Simulation summary

Formula & Space group & Case & Theory & Remark & Result \\
\hline
monoclinic HfO$_{2}$ & - & sulfur atom occupying an oxygen lattice site, O site with Hf coordination number 3 and average bond distance 2.08 Å, supercell moment 0 μB for charge +6, 1 μB for charge +5, metastable atomic arrangement for charge +5 & DFT-HSE06 & it has rearranged away from the named sites; the same atoms are lower as another defect; one charge is never the lowest (negative U); an unsure charge correction; the carrier changes its orbital on the way; such barriers missed their lab check, and real ones can be far lower & Marcus-theory energy barrier to electron capture, initial charge +6 0.06 eV \\
diamond cubic Si & Fd-3m & germanium at an interstitial site, total magnetization (μB): 0 for q = +2, 1 for q = +1 & DD-r2SCAN & one charge is never the lowest (negative U); from an extrapolated curve; such barriers missed their lab check, and real ones can be far lower & Marcus-theory energy barrier to electron capture, initial charge +2 0.04 eV; Marcus barrier for hole capture in charge state +1 0.37 eV \\
beta-Ga$_{2}$O$_{3}$ & C2/m & technetium atom occupying a gallium lattice site, 6-coordinate Ga site, mean Ga–O bond length 2.00 Å, spin-only moments 2 μB (charge +2) and 3 μB (charge +1) & HISS & the carrier changes its orbital on the way; the host also self-traps holes; such barriers missed their lab check, and real ones can be far lower & Marcus barrier for hole capture in charge state +1 0.00 eV \\
bixbyite In$_{2}$O$_{3}$ & - & copper atom occupying an indium lattice site, In site with O coordination number 6 and average bond distance 2.19 Å, supercell moment 2 μB for charge 0, 1 μB for charge -1, metastable atomic arrangement for charge 0 & HISS & the host also self-traps holes; such barriers missed their lab check, and real ones can be far lower & Marcus barrier for hole capture in charge state -1 0.04 eV \\
α-quartz O$_{2}$Si & - & missing oxygen atom, μ$_{tot}$(q = +1) = 1 μB, μ$_{tot}$(q = 0) = 0 μB, q = +1 in a metastable atomic configuration & DFT-r2SCAN & one charge is never the lowest (negative U); from an extrapolated curve; such barriers missed their lab check, and real ones can be far lower & Marcus-theory energy barrier to electron capture, initial charge +1 2.15 eV; classical barrier for hole capture at charge state 0 (configuration-coordinate diagram) 0.11 eV; Marcus barrier for hole capture in charge state 0 0.15 eV \\
beta-N$_{4}$Si$_{3}$ & P6$_{3}$/m & missing nitrogen atom, N site with Si coordination number 3 and average bond distance 1.74 Å, supercell moment 1 μB for charge 0, 0 μB for charge -1, metastable atomic arrangement for charge 0 & HISS & such barriers missed their lab check, and real ones can be far lower & Marcus-theory energy barrier to electron capture, initial charge 0 0.87 eV; classical barrier for hole capture at charge state -1 (configuration-coordinate diagram) 1.80 eV; Marcus barrier for hole capture in charge state -1 1.40 eV \\
hexagonal GaN & - & ruthenium at an interstitial site, μ$_{tot}$(q = +1) = 1 μB, μ$_{tot}$(q = 0) = 0 μB, q = 0 in a metastable atomic configuration & DFT-HSE06 & one charge is never the lowest (negative U); one charge would lose its carrier to a band; the carrier changes its orbital on the way; from an extrapolated curve; such barriers missed their lab check, and real ones can be far lower & Marcus-theory energy barrier to electron capture, initial charge +1 0.32 eV; classical barrier for hole capture at charge state 0 (configuration-coordinate diagram) 1.42 eV; Marcus barrier for hole capture in charge state 0 0.82 eV \\
alpha-Al$_{2}$O$_{3}$ & - & rhodium at an interstitial site, μ$_{tot}$(q = +3) = 0 μB, μ$_{tot}$(q = +2) = 1 μB, q = +3 in a metastable atomic configuration & HISS & such barriers missed their lab check, and real ones can be far lower & Marcus-theory energy barrier to electron capture, initial charge +3 2.14 eV; classical barrier for hole capture at charge state +2 (configuration-coordinate diagram) 0.74 eV; Marcus barrier for hole capture in charge state +2 0.58 eV \\
GaInO$_{4}$Zn & P2/m & phosphorus atom occupying an oxygen lattice site, cation-ordered structure, O site coordinated by 3 In + 1 Zn, average distance 2.12 Å, total magnetic moment 0 μB for q = +7 and 1 μB for q = +6, metastable configuration for q = +7 & DD-r2SCAN & it has rearranged away from the named sites; one charge is never the lowest (negative U); an unsure charge correction; one vibration describes it poorly; from an extrapolated curve; such barriers missed their lab check, and real ones can be far lower & Marcus-theory energy barrier to electron capture, initial charge +7 0.30 eV; Marcus barrier for hole capture in charge state +6 0.02 eV \\
zircon-type HfO$_{4}$Si & - & missing silicon atom, total magnetization (μB): 2 for q = -2, 1 for q = -3 & HISS & one charge is never the lowest (negative U); the spin is unsure; such barriers missed their lab check, and real ones can be far lower & Marcus-theory energy barrier to electron capture, initial charge -2 1.26 eV; Marcus barrier for hole capture in charge state -3 0.43 eV \\
4H-CSi & P6$_{3}$mc & palladium atom occupying a silicon lattice site, at the h site of Si, total magnetic moment 1 μ_B for q = +1 and 2 μ_B for q = 0 & DD-r2SCAN & such barriers missed their lab check, and real ones can be far lower & Marcus barrier for hole capture in charge state 0 0.53 eV \\
A-type La$_{2}$O$_{3}$ & - & zinc atom occupying a lanthanum lattice site, total magnetization (μB): 1 for q = -2, 0 for q = -3 & DFT-r2SCAN & one charge is never the lowest (negative U); the carrier changes its orbital on the way; such barriers missed their lab check, and real ones can be far lower & Marcus-theory energy barrier to electron capture, initial charge -2 0.09 eV \\
wurtzite AlN & P6$_{3}$mc & vacancy–yttrium complex (v$_{\mathrm{Al}}$–Y$_{\mathrm{Al}}$), total magnetization (μB): 3 for q = 0, 2 for q = -1 & DD-r2SCAN & the spin is unsure; such barriers missed their lab check, and real ones can be far lower & Marcus barrier for hole capture in charge state -1 1.08 eV \\
cubic AsGa & - & chromium atom occupying a gallium lattice site, total magnetization (μB): 3 for q = 0, 4 for q = -1 & DFT-r2SCAN & such barriers missed their lab check, and real ones can be far lower & Marcus-theory energy barrier to electron capture, initial charge 0 0.06 eV; Marcus barrier for hole capture in charge state -1 0.66 eV \\
monoclinic ZrO2 & P21/c & Si on Zr's site, net spin 0 μB at charge 0 and 1 μB at charge -1, in a metastable form at charge 0 & DD-r2SCAN & other motions may carry the capture; the host also self-traps holes; from an extrapolated curve; such barriers missed their lab check, and real ones can be far lower & Marcus barrier for hole capture in charge state -1 0.96 eV \\
alpha-Ge & - & chromium on a lattice site, total magnetization (μB): 2 for q = 0, 3 for q = -1 & DFT-HSE06 & may be a broken-symmetry spin state; the carrier changes its orbital on the way; such barriers missed their lab check, and real ones can be far lower & Marcus-theory energy barrier to electron capture, initial charge 0 0.19 eV; Marcus barrier for hole capture in charge state -1 0.10 eV \\
HfZrO4 & Pc & interstitial H, net spin 1 μB at charge 0 and 0 μB at charge -1 & DFT-HSE06 & one charge is never the lowest (negative U); a lower electronic state was found; such barriers missed their lab check, and real ones can be far lower & Marcus-theory energy barrier to electron capture, initial charge 0 0.00 eV \\
zinc blende Si$_{0.5}$Ge$_{0.5}$ & F-43m & vacancy–boron complex (v$_{\mathrm{Ge}}$–B$_{\mathrm{Si}}$), ordered compound, not a random alloy, M$_{tot}$(q = 0) = 1 μB, M$_{tot}$(q = -1) = 0 μB & DD-r2SCAN & the same atoms are lower as another defect; the spin is unsure; a lower electronic state was found; such barriers missed their lab check, and real ones can be far lower & Marcus-theory energy barrier to electron capture, initial charge 0 0.10 eV; Marcus barrier for hole capture in charge state -1 0.03 eV \\